| Formula | System | Functional | Remark | Result |
|---|---|---|---|---|
| clean copper (111) surface | reaction C2H5S* → C2H4 + SH* at a full inhibitor layer of ethanethiol (bound by EtSH → C2H5S* + ½ H2; 6.1 per nm²), 1.48 nm² cell | optB88-vdW//r2SCAN+rVV10 | r2SCAN+rVV10 missed its lab check on layers' densities and losses; a lower path may exist | activation barrier 1.63 eV |
| clean TiN(100) surface | reaction Ru(EtCp)(NC4H4) → C11H12NRu* + H* (by C-H scission, on the surface's metal atoms; Ru(EtCp)(NC4H4) = (ethylcyclopentadienyl)(pyrrolyl)ruthenium), 1.16 nm² cell | r2SCAN+rVV10 | this method missed its lab check on barriers; a lower, reacted state exists; a structure isn't fully relaxed | activation barrier (from the adsorbed state) 1.12 eV |
| (0001)-oriented wurtzite ZnO with a hydroxyl-terminated surface carrying 5.6 bridged OH groups/nm² | reaction SiMe3(NMe2) → SiMe3* + NMe2* (SiMe3(NMe2) = (dimethylamino)trimethylsilane), 1.08 nm² cell | r2SCAN+rVV10 | this method missed its lab check on barriers; a lower path may exist; an unconfirmed saddle; includes a rearrangement of the surface; the polar slab has an unscreened field; the saddle may be that of another motion | activation barrier (from the adsorbed state) 0.71 eV |
| a-InGaZnO4 with a surface OH coverage of 6.9 per nm² | reaction O-H* + Ru(EtCp)2 → O-Ru(EtCp)* + EtCpH (Ru(EtCp)2 = bis(ethylcyclopentadienyl)ruthenium) at a full inhibitor layer of aniline (bound by aniline + OH* → C6H6N* + H2O; 4.3 per nm²), less one molecule per cell,, 1.16 nm² cell | r2SCAN+rVV10 | not checked against measurements; a spectator ligand has slipped on or left its metal; crowded by its periodic images; from a constrained structure, not a true saddle; one patch of a glass that a learned potential made; the slab has a lower form | activation barrier (from the adsorbed state) 3.49 eV |
| a-HfO2 with a surface OH coverage of 6.7 per nm² | reaction MoCp2H2 → MoH(C5H5)2* + H* (MoCp2H2 = bis(cyclopentadienyl)dihydridomolybdenum), 1.19 nm² cell | optB88-vdW//r2SCAN+rVV10 | r2SCAN+rVV10 missed its lab check on barriers; from a constrained structure, not a true saddle; one patch of a glass that a learned potential made | activation barrier (from the adsorbed state) 2.56 eV; transition-state energy (relative to the separated reactants) 1.14 eV |
| clean tungsten (110) surface | reaction WF6 → WF5* + F*, 1.13 nm² cell | r2SCAN+rVV10 | this method missed its lab check on barriers; a lower, reacted state exists | activation barrier (from the adsorbed state) 0.09 eV |
| disordered RuO2 layer on Ru(0001), with 3.8 OH per nm² (a model of ruthenium's native oxide) | reaction Zr(NMe2)4 → C8H23N4Zr* + H* (by C-H scission; Zr(NMe2)4 = tetrakis(dimethylamido)zirconium), 1.57 nm² cell | rev-vdW-DF2//r2SCAN+rVV10 | r2SCAN+rVV10 missed its lab check on barriers; includes a change of the surface's moments; includes a rearrangement of the surface; its electronic state is in doubt; one patch of a glass that a learned potential made | activation barrier (from the adsorbed state) 1.55 eV |
| α-cristobalite SiO2(101) with a surface Si-H density of 4.9 nm⁻² | reaction Si-H* + RuCp2 → Si-Ru(C5H5)* + CpH (RuCp2 = bis(cyclopentadienyl)ruthenium), 1.63 nm² cell | optB88-vdW//r2SCAN+rVV10 | r2SCAN+rVV10 missed its lab check on barriers | activation barrier (from the adsorbed state) 2.25 eV; transition-state energy (relative to the separated reactants) 1.65 eV |
| amorphous WO3 with 4.1 OH per nm² (a model of tungsten's native oxide), carrying the product of O-H* + Ru(dmbd)(CO)3 → O-Ru(CO)3(dmbd·H)* | reaction Ru(CO)3(dmbd·H)* + H2 → RuH(CO)3(dmbd·H)* + H* (with that H on an atom that held the fragment), 1.46 nm² cell | rev-vdW-DF2//r2SCAN+rVV10 | not checked against measurements; an unconfirmed saddle; one patch of a glass that a learned potential made | activation barrier (from the adsorbed state) 1.17 eV; transition-state energy (relative to the separated reactants) 1.05 eV |
| clean NiSi(010) facet (space group No. 62 in the Pnma setting, shortest lattice vector b) | reaction Hf(NMe2)4 → Hf(NMe2)3* + NMe2* (Hf(NMe2)4 = tetrakis(dimethylamido)hafnium) at a full inhibitor layer of butanethiol (bound by BuSH → C4H9S* + H*; 4.4 per nm²), less one molecule per cell,, 1.13 nm² cell | rev-vdW-DF2//r2SCAN+rVV10 | not checked against measurements; crowded by its periodic images; from a constrained structure, not a true saddle; the reference layer relaxed to a lower form; the slab has a lower form | activation barrier (from the adsorbed state) 3.72 eV |
| clean molybdenum (110) surface | reaction Ta(NtBu)(NMe2)3 → Ta(NtBu)(NMe2)2* + NMe2* (Ta(NtBu)(NMe2)3 = (tert-butylimido)tris(dimethylamido)tantalum) at a full inhibitor layer of aniline (bound by aniline → C6H6N* + ½ H2; 2.6 per nm²), less one molecule per cell,, 1.54 nm² cell | r2SCAN+rVV10 | not checked against measurements; from a constrained structure, not a true saddle; its electronic state is in doubt | activation barrier (from the adsorbed state) 0.44 eV |
| clean distorted cubic-phase TaN(100) | reaction Ru(EtCp)2 → C14H17Ru* + H* (by C-H scission, on the surface's metal atoms; Ru(EtCp)2 = bis(ethylcyclopentadienyl)ruthenium), 1.54 nm² cell | r2SCAN+rVV10 | this method missed its lab check on barriers; a higher saddle may lie on the way; a structure isn't fully relaxed; the ideal slab's distortion is peculiar to this cell | activation barrier (from the adsorbed state) 1.02 eV; transition-state energy (relative to the separated reactants) -0.17 eV |